Calculated properties

## Hf3TiSe8 (P1)
SCAN results
remark: doubtful: it includes the strain energy of another functional's geometry
energy of mixing from HfSe2 and TiSe2 in the P21/c structure: 7.470 meV/atom